crystal  symmetry  system  method  result
Mo2NZr  #65  keeping the Hf2ZrN lattice  LAK  calculated Eg 0.00 eV
Zr2AlSiGe  Imm2  -  PET-OMat-S (machine-learned potential)  wavenumber of the lowest-lying optical phonon at the Brillouin zone centre (negative if imaginary) 90.53 cm-1